First-principles data

compound & case & method & remark & result \\
\hline
clean monoclinic HfO$_{2}$(-111) slab & O atom (bonded to C, and to Hf of the surface) of intact adsorbed EtCOOH, coverage 0.76 per nm² & PBEsol ΔSCF on r2SCAN+rVV10 geometries & its lab check passed, but had no case like this; at best metastable, as a reacted form is lower; a bond of the surface opens & E$_{B}$(O 1s) (adsorbate-free surface E$_{vac}$ = 0, calibrated to one experimental line) 536.52 eV; O 1s binding energy shift relative to the substrate peak 0.87 eV \\
F-43m InSb containing 9.0×10²⁰ cm⁻³ of Te_Sb defects (6.25% of Sb sites) & periodic array of neutral dopants, at the undoped r2SCAN+rVV10 lattice & r2SCAN meta-GGA & not checked against measurements; rough, as the carriers share unlike valleys & average relative change in lattice parameter for an unconstrained cell 0.411 %; doping-induced linear strain coefficient β (ε = βN) 4.56 Å^3; computed bandgap shift caused solely by the dopants' lattice strain -0.075 eV \\